Computed values

1. RuTi₃ (Fm3̄m), W at the Ti position (next to 4 Ru and 4 Ti), 1 in 24: DFT-PBEsol spin polarisation near the Fermi level -0.16 %
2. Zn₃Ni₂Pd, film, in (110) orientation,, about 8 Å thick, with Mn for the outermost Ni: DFT-PBEsol spin polarisation near the Fermi level -26.89 %, largest spin moment on one atom 3.470 μB
3. AgCoRuNb (Pmmm), Pt at the Ru position, 12.5% Pt: DFT-PBEsol (remark: doubtful: the average over energy may be far from the value at the Fermi level itself, and can even change the other way) spin polarisation near the Fermi level -37.53 %
4. α-FeSi₂, As at the Si position, 1 in 16: HISS spin polarisation near the Fermi level -3.14 %, largest spin moment on one atom 1.576 μB
5. Zr5Fe4Co (P4/mmm), (110) surface, 8.8 Å film: hybrid DFT (HSE06) (remark: doubtful) spin polarisation near the Fermi level 2.60 %
6. Ni₃CoZr₂Si₄ (P4̄m2), neutral Co-on-Zr antisite defect, 40-atom cell: DFT (LDA) (remark: doubtful: the smearing may have much effect on the result) spin polarisation near the Fermi level -5.44 %, net spin moment of the cell 1.162 μB, largest spin moment on one atom 1.055 μB
7. Ni₄RhNb (F4̄3m), Co at the Rh position, 1 in 4: DFT-PBEsol spin polarisation near the Fermi level -14.06 %
8. Ga₅CuCo₄(110) (P4/mmm), 8.0 Å film: DFT-PBEsol (remark: doubtful) spin polarisation near the Fermi level -4.89 %
9. ScHfRuCo (F-43m), Rh substituting for Co, 1 in 8: DFT (r2SCAN) spin polarisation near the Fermi level 21.74 %, largest spin moment on one atom 1.114 μB
10. Ti6GeSi2 (P31m), Mn substituting for Ti (11-fold site), 1 in 18: HISS spin polarisation near the Fermi level -11.34 %, net spin moment of the cell 2.73 μB, largest spin moment on one atom 4.324 μB
11. Cr₂Se₃ (P3̄1c), Ni at the Cr position (site 2 of 3), 1 in 16: optB86b-vdW (remark: doubtful: the average over energy may be far from the value at the Fermi level itself, and can even change the other way) spin polarisation near the Fermi level 67.16 %
12. NbVO₄ (I4̄m2), P at the O position (next to 1 Nb and 2 V), 1 in 20: DFT-PBEsol spin polarisation near the Fermi level 48.18 %, net spin moment of the cell 4.729 μB, largest spin moment on one atom 1.272 μB
13. FeRuCaSi₂ (I4̄m2), neutral Si vacancy defect, 25-atom cell: HISS spin polarisation near the Fermi level 4.72 %, net spin moment of the cell 10.12 μB, largest spin moment on one atom 3.029 μB
14. VTi₃HfN₅ (Cm), neutral Ti vacancy defect (site 3 of 3), 30-atom cell: DFT (r2SCAN) spin polarisation near the Fermi level 4.44 %, largest spin moment on one atom 1.497 μB
15. WV3Se8 (Cm), sheet, 2 layers: r2SCAN+rVV10 (remark: doubtful) spin polarisation near the Fermi level -12.85 %
16. Ni₆Fe(101̄1) (R3̄), 4.1 Å film: DFT-PBEsol (remark: doubtful) spin polarisation near the Fermi level -79.02 %
17. AlFe₂W (P4/mmm), In at the Al position, 1 in 8: DFT (r2SCAN) (remark: doubtful) spin polarisation near the Fermi level -0.27 %, net spin moment of the cell 0.818 μB, largest spin moment on one atom 2.254 μB
18. IrSr₃O₆ (C2/m): DFT-PBEsol spin polarisation near the Fermi level 34.06 %, largest spin moment on one atom 1.486 μB
19. NiAg₂O₂ (R3̄m), N at the O position, 7.14% N: DFT-PBEsol (remark: doubtful) spin polarisation near the Fermi level 13.02 %, net spin moment of the cell 1.352 μB
20. CuCoHf₂ (P4/mmm): DFT (r2SCAN) spin polarisation near the Fermi level 14.18 %, largest spin moment on one atom 1.451 μB
21. YbNiSb (F-43m): DFT-PBEsol spin polarisation near the Fermi level -28.42 %, largest spin moment on one atom 0.280 μB
22. Ce₂MgSi₂ (P4/mbm), neutral Ce vacancy defect, 30-atom cell: DFT-PBEsol (remark: doubtful: the average over energy may be far from the value at the Fermi level itself, and can even change the other way) spin polarisation near the Fermi level 36.02 %
23. Cu₃Ag₂Co₃ (Cm): HSE12 (remark: doubtful: the cells may be in different spin or electronic states, so their differences needn't come from the stated change) spin polarisation near the Fermi level -23.95 %, largest spin moment on one atom 2.106 μB
24. L12 Ru₃Nb (Pm3̄m), Mn at the Nb position, 1 in 8: hybrid DFT (HSE06) spin polarisation near the Fermi level 0.69 %, largest spin moment on one atom 3.908 μB
25. Co₂TmGe₂(100) (I4/mmm), 3.9 Å film: DFT-PBEsol spin polarisation near the Fermi level -77.58 %, largest spin moment on one atom 1.318 μB
26. CeNi2Ge2 (I4/mmm): DFT-PBEsol spin polarisation near the Fermi level 13.29 %, largest spin moment on one atom 0.183 μB
27. GdPt2Ge2 (P4/nmm), (100) surface, 4.3 Å film: DFT (r2SCAN) spin polarisation near the Fermi level -0.08 %, largest spin moment on one atom 7.042 μB
28. TiMg₇H₁₆ (Fm3̄m), neutral Ti self-interstitial, 24-atom cell: BLYP (remark: doubtful) spin polarisation near the Fermi level 13.17 %
29. PdCo₂Fe₃(110) (P4/mmm), 5.8 Å film: DFT-PBEsol (remark: doubtful) spin polarisation near the Fermi level -58.71 %
30. CmPt₂ (Fd3̄m): DFT-PBEsol spin polarisation near the Fermi level -13.38 %, largest spin moment on one atom 6.697 μB
31. NbTa₂O₆ (P4₂/mnm), Fe at the Nb position, 1 in 4: MS-B86bl spin polarisation near the Fermi level -25.05 %, net spin moment of the cell 2.392 μB, largest spin moment on one atom 3.415 μB
32. In₃Pd₂ (P3̄m1), Fe at the Pd position, 1 in 12: HISS spin polarisation near the Fermi level 4.52 %, net spin moment of the cell 2.717 μB, largest spin moment on one atom 2.959 μB